DFT results

crystal & system & theory & remark & rise in G at 25 °C evaluated between the same two points as the ωB97M-V barrier [kJ/mol] \\
\hline
the aqueous cleavage of the Sn-O bond of Sn(OH)3-OSn(OH)3 (a cluster model of SnO2) by F⁻ & no further explicit waters, etchant at 1 mol/L, a path on which the metal first binds the new group & B3LYP-D4/C-PCM & this method missed its lab check; the metal has fewer neighbors than in many solids, so may react far more easily than its film; the metal may hold too few waters; with so few waters the separated reactants lie too high, so the etchant seems too reactive; ωB97M-V's barriers on metals are below measured ones; forms with a further bridge, which can be much lower, were left out & 95.5 \\
the aqueous cleavage of the Al-O bond of Al(OH)2(H2O)-OSi(OH)3 (a cluster model of a silicate of Al) by acetic acid & 3 further explicit waters, etchant at 1 mol/L, a path on which the metal first binds the new group & B3LYP-D4/C-PCM & this method missed its lab check; the metal has fewer neighbors than in many solids, so may react far more easily than its film; the metal may hold too few waters; ωB97M-V's barriers on metals are below measured ones; forms with a further bridge, which can be much lower, were left out & 24.1 \\
Si–O cleavage reaction of SiH3-OH with HF2⁻ (solvent: water) & 3 further explicit waters, etchant at 1 mol/L, associative path & B3LYP-D4/C-PCM & this method missed its lab check & 60.5 \\
H3PO4-assisted hydrolysis of the Si-O bond in SiF3-OB(OH)2 (a borosilicate glass cluster model) in aqueous solution & 3 further explicit waters, etchant at 1 mol/L, associative path & B3LYP-D4/C-PCM & this method missed its lab check & 30.2 \\
cleavage of the Si–N bond of the silicon nitride cluster model SiF3-NHSiH3 by H2SO4 in aqueous solution & 3 further explicit waters, etchant at 1 mol/L, its parts already together, associative path & B3LYP-D4/C-PCM & this method missed its lab check; rough, as its top isn't a saddle; ωB97M-V's Si-N barriers are far below those from measured etch rates & 39.0 \\
aqueous cleavage of the Ge-S bond of Ge(OH)3-SGeH3 (a cluster model of sulfur-passivated germanium) by H3PO4 & 3 further explicit waters, etchant at 1 mol/L, associative path & B3LYP-D4/C-PCM & this method missed its lab check & 89.3 \\
Si–O bond scission in aqueous Si(OH)3-OSi(OH)3, a molecular model of SiO2, by H2O with the aid of H3PO4 & 3 further explicit waters, etchant at 1 mol/L, associative path & B3LYP-D4/C-PCM & this method missed its lab check; a lower path may exist & 88.3 \\
aqueous cleavage of the Si-N bond of SiCl(OH)2-NHSiH3 (a cluster model of nitride with leftover Cl) by HF & 3 further explicit waters, etchant at 1 mol/L, associative path & B3LYP-D4/C-PCM & this method missed its lab check; ωB97M-V's Si-N barriers are far below those from measured etch rates & 51.1 \\
HF2⁻ attack on a Zr(OH)2F-OZr(OH)3 cluster representing ZrO2 with Zr–O bond rupture in aqueous medium & 3 further explicit waters, etchant at 1 mol/L, a path on which the metal first binds the new group & B3LYP-D4/C-PCM & this method missed its lab check; the metal has fewer neighbors than in many solids, so may react far more easily than its film; the metal may hold too few waters; ωB97M-V's barriers on metals are below measured ones; forms with a further bridge, which can be much lower, were left out & 58.2 \\
aqueous oxidation of the Si-H bond of Si(SiH3)(NH2)(OH)-H (a cluster model of silicon with nitrogen) by H2O2 & 3 further explicit waters, etchant at 1 mol/L, multistep oxidation & B3LYP-D4/C-PCM & this method missed its lab check; probably overstates the barrier, as another protonated group would leave first & 63.6 \\
aqueous cleavage of the Si-C bond of Si(OH)3-C2H5 (a cluster model of a low-k film, as made or after a plasma) by water & 3 further explicit waters, in pure water, dissociative path & B3LYP-D4/C-PCM & this method missed its lab check & 195.6 \\
Si–Si oxidation in SiH2(OH)–Si(OH)3 (Si cluster model) by CH3COOOH(aq) & 3 further explicit waters, etchant at 1 mol/L, multistep oxidation & B3LYP-D4/C-PCM & this method missed its lab check & 64.6 \\
the aqueous cleavage of the Sn-O bond of Sn(OH)3-OSn(OH)3 (a cluster model of SnO2) by OH⁻ & 6 further explicit waters, etchant at 1 mol/L, hydrolysis & B3LYP-D4/C-PCM & this method missed its lab check; rough, as its top isn't a saddle; the metal has fewer neighbors than in many solids, so may react far more easily than its film; the metal may hold too few waters; ωB97M-V's barriers on metals are below measured ones; forms with a further bridge, which can be much lower, were left out & 30.9 \\
the aqueous cleavage of the Si-H bond of Si(GeH3)(OH)2-H (a cluster model of SiGe) by HF2⁻ & 3 further explicit waters, etchant at 1 mol/L, associative path & B3LYP-D4/C-PCM & this method missed its lab check & 70.3 \\
the aqueous oxidation of the Si-Si bond of Si(SiH3)F2-SiH3 (a cluster model of silicon) by H2O2 with F⁻ & 3 further explicit waters, etchant at 1 mol/L, its parts already together, multistep oxidation & B3LYP-D4/C-PCM & this method missed its lab check & 32.5 \\
the aqueous cleavage of the Si-Si bond of SiH2(OH)-SiH2F (a cluster model of silicon) by water & 3 further explicit waters, in pure water, associative path & B3LYP-D4/C-PCM & this method missed its lab check & 104.1 \\
Si-Br bond scission by HF in the halogen-etched Si model cluster Si(SiH3)3-Br in water & 2 further explicit waters, etchant at 1 mol/L, associative path & B3LYP-D4/C-PCM & this method missed its lab check & 63.6 \\
aqueous cleavage of the Si-O bond of Si(OSiH3)2(CH3)-OSiH3 (a cluster model of a low-k organosilicate) by water (helped by F⁻) & 3 further explicit waters, etchant at 1 mol/L, associative path & B3LYP-D4/C-PCM & this method missed its lab check & 115.6 \\
wet-etch reaction in which liquid water breaks the Si-Si bond of silicon modeled as a Si(SiH3)2(OH)-SiH3 cluster & 2 further explicit waters, in pure water, direct path with no adduct & B3LYP-D4/C-PCM & this method missed its lab check & 127.2 \\
Ge-Ge bond cleavage by F⁻ in the germanium cluster model Ge(GeH3)(OH)2-GeH3 in water & 3 further explicit waters, etchant at 1 mol/L, direct path with no adduct & B3LYP-D4/C-PCM & this method missed its lab check; ωB97M-V's barriers for Ge and SiGe are far above those from measured etch rates & 125.0 \\
wet-chemical oxidation of the Si-H bond in a Si(GeH3)(SiH3)2-H cluster representing SiGe by aqueous HO2⁻ & 3 further explicit waters, etchant at 1 mol/L, multistep oxidation & B3LYP-D4/C-PCM & this method missed its lab check & 85.8 \\
GeHF2-SiH3 + HO2⁻ reaction in aqueous solution (Ge–Si bond oxidation, SiGe cluster model) & 3 further explicit waters, etchant at 1 mol/L, multistep oxidation & B3LYP-D4/C-PCM & this method missed its lab check; ωB97M-V's barriers for Ge and SiGe are far above those from measured etch rates & 61.5 \\
aqueous cleavage of the Si-H bond of Si(BH3⁻)(SiH3)(OH)-H (a cluster model of silicon with boron) by F⁻ & 3 further explicit waters, etchant at 1 mol/L, associative path & B3LYP-D4/C-PCM & this method missed its lab check; continuum solvation is poor at so high a charge & 120.8 \\
aqueous Al-N scission with F⁻ as the etching species (Al(OH)2(H2O)-NHAl(OH)2(H2O) cluster for AlN) & 3 further explicit waters, etchant at 1 mol/L, a path on which the metal first binds the new group & B3LYP-D4/C-PCM & this method missed its lab check; the metal has fewer neighbors than in many solids, so may react far more easily than its film; the metal may hold too few waters; ωB97M-V's barriers on metals are below measured ones; forms with a further bridge, which can be much lower, were left out & 56.2 \\